Simulation summary

DFT-r2SCAN gives Mg2RuIn2Ga in C2/m (remark: doubtful: the cell and its end members may not have kept one structure) an energy relative to the composition-weighted average of Mg2RuGa3 and Mg2RuIn3 in their R-3m forms of 21.35 meV atom⁻¹.